DFT results

niobium technetium silicide (Nb3TcSi8) (No. 123), spin-orbit: if heavy | phonons alone in r2SCAN, at 300 K | phonon contribution to the electrical resistivity at room temperature at the r2SCAN level, with any spin-orbit coupling (SOC) correction included: 18.01 μΩ·cm | electronic mean free path ℓ at room temperature from r²SCAN, with any spin–orbit coupling correction included: 12.6 nm
calcium yttrium carbide (CaYC) (No. 160), spin-orbit: if heavy | phonons alone in r2SCAN, at 300 K | phonon contribution to the electrical resistivity at room temperature at the r2SCAN level, with any spin-orbit coupling (SOC) correction included: 25.91 μΩ·cm | electronic mean free path ℓ at room temperature from r²SCAN, with any spin–orbit coupling correction included: 12.9 nm
IrSn intermetallic (No. 189), spin-orbit: if heavy | the Boltzmann equation for a metal (on r2SCAN's electron-phonon coupling, with PBEsol's spin-orbit correction) | phonon contribution to the electrical resistivity at room temperature at the r2SCAN level, with any spin-orbit coupling (SOC) correction included: 7.01 μΩ·cm | phonon-limited resistivity at room temperature along the most conductive direction (r2SCAN, with any spin-orbit correction): 2.54 μΩ·cm | maximum-to-minimum directional resistivity ratio from r2SCAN with any spin-orbit coupling correction: 23.07 | electronic mean free path ℓ at room temperature from r²SCAN, with any spin–orbit coupling correction included: 22.5 nm | electron momentum relaxation time at room temperature (Drude model): 24.3 fs | r2SCAN square-wire resistivity ρ (w = 8 nm, T = 300 K, any SOC correction included): 4.4 μΩ·cm
lanthanum zinc silicide (LaZnSi) (No. 187), spin-orbit: if heavy | phonons alone in r2SCAN, at 300 K | phonon contribution to the electrical resistivity at room temperature at the r2SCAN level, with any spin-orbit coupling (SOC) correction included: 62.24 μΩ·cm | electron mean free path λ (300 K): 3.4 nm
YSn2 intermetallic (No. 63), spin-orbit: if heavy | the Boltzmann equation for a metal (on r2SCAN's electron-phonon coupling, with PBEsol's spin-orbit correction) | phonon contribution to the electrical resistivity at room temperature at the r2SCAN level, with any spin-orbit coupling (SOC) correction included: 22.33 μΩ·cm | phonon-limited resistivity at room temperature along the most conductive direction (r2SCAN, with any spin-orbit correction): 16.06 μΩ·cm | maximum-to-minimum directional resistivity ratio from r2SCAN with any spin-orbit coupling correction: 2.06 | electronic mean free path ℓ at room temperature from r²SCAN, with any spin–orbit coupling correction included: 7.8 nm | electron momentum relaxation time at room temperature (Drude model): 9.1 fs | r2SCAN square-wire resistivity ρ (w = 8 nm, T = 300 K, any SOC correction included): 30.4 μΩ·cm
Sc3Si2B4 (P-62m), spin-orbit: if heavy | phonons alone in r2SCAN, at 300 K | phonon contribution to the electrical resistivity at room temperature at the r2SCAN level, with any spin-orbit coupling (SOC) correction included: 10.45 μΩ·cm | electronic mean free path ℓ at room temperature from r²SCAN, with any spin–orbit coupling correction included: 16.9 nm
Lu3SiSe2 (Immm), spin-orbit: if heavy | the Boltzmann equation for a metal (on r2SCAN's electron-phonon coupling, with PBEsol's spin-orbit correction) | phonon contribution to the electrical resistivity at room temperature at the r2SCAN level, with any spin-orbit coupling (SOC) correction included: 18.28 μΩ·cm | phonon-limited resistivity at room temperature along the most conductive direction (r2SCAN, with any spin-orbit correction): 16.06 μΩ·cm | maximum-to-minimum directional resistivity ratio from r2SCAN with any spin-orbit coupling correction: 1.24 | electronic mean free path ℓ at room temperature from r²SCAN, with any spin–orbit coupling correction included: 11.9 nm | electron momentum relaxation time at room temperature (Drude model): 14.7 fs | r2SCAN square-wire resistivity ρ (w = 8 nm, T = 300 K, any SOC correction included): 28.5 μΩ·cm
NiCuAl4 intermetallic (No. 123), spin-orbit: if heavy | phonons alone in r2SCAN, at 300 K | phonon contribution to the electrical resistivity at room temperature at the r2SCAN level, with any spin-orbit coupling (SOC) correction included: 5.05 μΩ·cm | electronic mean free path ℓ at room temperature from r²SCAN, with any spin–orbit coupling correction included: 17.4 nm
LuHf2Be2Ge2 (Immm), spin-orbit: if heavy | the Boltzmann equation for a metal (on r2SCAN's electron-phonon coupling, with PBEsol's spin-orbit correction) | phonon contribution to the electrical resistivity at room temperature at the r2SCAN level, with any spin-orbit coupling (SOC) correction included: 26.85 μΩ·cm | phonon-limited resistivity at room temperature along the most conductive direction (r2SCAN, with any spin-orbit correction): 19.95 μΩ·cm | maximum-to-minimum directional resistivity ratio from r2SCAN with any spin-orbit coupling correction: 1.98 | electronic mean free path ℓ at room temperature from r²SCAN, with any spin–orbit coupling correction included: 6.4 nm | electron momentum relaxation time at room temperature (Drude model): 11.8 fs | r2SCAN square-wire resistivity ρ (w = 8 nm, T = 300 K, any SOC correction included): 31.5 μΩ·cm
tantalum vanadium nitride (TaVN) (No. 129), spin-orbit: if heavy | the Boltzmann equation for a metal (on r2SCAN's electron-phonon coupling, with PBEsol's spin-orbit correction) | phonon contribution to the electrical resistivity at room temperature at the r2SCAN level, with any spin-orbit coupling (SOC) correction included: 14.94 μΩ·cm | ρph(300 K) along the most conductive axis: 10.85 μΩ·cm | ratio of the resistivity along the least conductive direction to that along the most conductive: 5.58 | electronic mean free path ℓ at room temperature from r²SCAN, with any spin–orbit coupling correction included: 9.1 nm | Drude relaxation time at room temperature (r2SCAN, with any spin-orbit correction): 12.8 fs | r2SCAN square-wire resistivity ρ (w = 8 nm, T = 300 K, any SOC correction included): 22.7 μΩ·cm
Ca2Pd2Zn (Immm), spin-orbit: if heavy | phonons alone in r2SCAN, at 300 K | phonon contribution to the electrical resistivity at room temperature at the r2SCAN level, with any spin-orbit coupling (SOC) correction included: 9.12 μΩ·cm | electronic mean free path ℓ at room temperature from r²SCAN, with any spin–orbit coupling correction included: 16.0 nm
NaAg2 (Fd-3m), spin-orbit: if heavy | phonons alone in r2SCAN, at 300 K | phonon contribution to the electrical resistivity at room temperature at the r2SCAN level, with any spin-orbit coupling (SOC) correction included: 6.07 μΩ·cm | electronic mean free path ℓ at room temperature from r²SCAN, with any spin–orbit coupling correction included: 23.5 nm
scandium oxide (Sc4O5) (No. 87), spin-orbit: if heavy | phonons alone in r2SCAN, at 300 K | phonon contribution to the electrical resistivity at room temperature at the r2SCAN level, with any spin-orbit coupling (SOC) correction included: 30.00 μΩ·cm | electronic mean free path ℓ at room temperature from r²SCAN, with any spin–orbit coupling correction included: 5.1 nm
BaMg3AgIn intermetallic (No. 187), spin-orbit: if heavy | phonons alone in r2SCAN, at 300 K | phonon contribution to the electrical resistivity at room temperature at the r2SCAN level, with any spin-orbit coupling (SOC) correction included: 27.82 μΩ·cm | electronic mean free path ℓ at room temperature from r²SCAN, with any spin–orbit coupling correction included: 6.5 nm
scandium nitride (Sc4N3) (No. 12), spin-orbit: if heavy | phonons alone in r2SCAN, at 300 K | phonon contribution to the electrical resistivity at room temperature at the r2SCAN level, with any spin-orbit coupling (SOC) correction included: 19.85 μΩ·cm | electronic mean free path ℓ at room temperature from r²SCAN, with any spin–orbit coupling correction included: 10.4 nm
YSiH (Cmcm), spin-orbit: if heavy | phonons alone in r2SCAN, at 300 K | phonon contribution to the electrical resistivity at room temperature at the r2SCAN level, with any spin-orbit coupling (SOC) correction included: 18.02 μΩ·cm | electronic mean free path ℓ at room temperature from r²SCAN, with any spin–orbit coupling correction included: 18.3 nm